Simulation summary

- triclinic Cu5Li2Si4O14 (P-1): r²SCAN+U ΔE_f -2.1 eV atom⁻¹
- MgNi2Sb (Fm-3m): DFT (PBEsol) ΔE_f -0.3 eV atom⁻¹
- rhombohedral Bi3AsTe6 (R3m): r²SCAN+D4 ΔE_f -0.2 eV atom⁻¹
- rhombohedral NbLi7O6 (R3): HSE06 hybrid DFT ΔE_f -2.2 eV atom⁻¹
- PmMgIn2 (Fm-3m): r²SCAN+rVV10 ΔE_f -0.4 eV atom⁻¹
- MgZn4Se5 (Cmc21): r2SCAN meta-GGA ΔE_f -1.0 eV atom⁻¹
- monoclinic Rb2CsBP2 (C2/c): r²SCAN+rVV10 ΔE_f -0.6 eV atom⁻¹
- CsAlSiO4 (Pna21): HSE06 hybrid DFT ΔE_f -2.9 eV atom⁻¹
- rhombohedral ZrHfCN (R3m): r2SCAN meta-GGA ΔE_f -1.6 eV atom⁻¹
- rhombohedral InBiS2 (R-3m): r²SCAN+rVV10 ΔE_f -0.4 eV atom⁻¹
- hexagonal Mg6Li (P63/m): r2SCAN meta-GGA ΔE_f 0.0 eV atom⁻¹
- RbIF4 (I4/mcm): r²SCAN+rVV10 ΔE_f -2.1 eV atom⁻¹
- C15 Fe2Hf: r2SCAN meta-GGA ΔE_f -0.3 eV atom⁻¹
- cubic SnLi (Fd-3m): r²SCAN+rVV10 ΔE_f -0.2 eV atom⁻¹ [experiment: SnLi (ζ): formation enthalpy -70.2 kJ/mol]
- AlSiTe3 (P-31m): HSE06+D3 ΔE_f -0.3 eV atom⁻¹
- trigonal Cu2YLiGe2 (P-3m1): r2SCAN meta-GGA ΔE_f -0.5 eV atom⁻¹
- tetragonal ThGeTe (I4/mmm): r²SCAN+rVV10 ΔE_f -1.1 eV atom⁻¹
- orthorhombic HfGeTe4 (Cmc21): HSE06+D3 ΔE_f -0.6 eV atom⁻¹
- orthorhombic W2Si (Fddd): r2SCAN meta-GGA ΔE_f -0.2 eV atom⁻¹
- orthorhombic WUO5 (P2221): r2SCAN meta-GGA ΔE_f -2.9 eV atom⁻¹
- rhombohedral Ir2Ge3 (R-3c): r2SCAN meta-GGA ΔE_f -0.2 eV atom⁻¹
- AgCuZnGeTe4 (I-4): r2SCAN meta-GGA ΔE_f -0.2 eV atom⁻¹
- Sc4SiN3 (P63/mmc): r2SCAN meta-GGA ΔE_f -1.8 eV atom⁻¹
- Sr5Si2N6 (C2/c): r2SCAN meta-GGA ΔE_f -1.2 eV atom⁻¹